Simulation summary

gas-to-solid reaction forming one Mo(s) from MoCl5(g) and 5/6 (CH3)2NNH2(g), with 5/3 HCN(g) and 5 HCl(g) as by-products by ωB97M(2) with measured sublimation enthalpies (remark: the same calculation in ωB97M-V missed its lab check) -> reaction enthalpy at 298 K 1.02 eV
the reaction RhCp(CO)2(g) + 12 H2O(g) → Rh(s) + 7 CO2(g) + 29/2 H2(g) by CCSD(T) with measured sublimation enthalpies -> reaction enthalpy at 298 K 3.58 eV
reaction RuOF4(g) + 2 HCHO(g) → Ru(s) + CO2(g) + CO(g) + 4 HF(g) by ωB97M(2) with measured sublimation enthalpies (remark: the same calculation in ωB97M-V missed its lab check) -> reaction enthalpy at 298 K -6.15 eV
reaction Ir(EtCp)(chd)(g) + 13 NH3(g) → Ir(s) + 13 HCN(g) + 43/2 H2(g), chd: 1,3-cyclohexadiene by CCSD(T) with measured sublimation enthalpies -> reaction enthalpy at 298 K 22.05 eV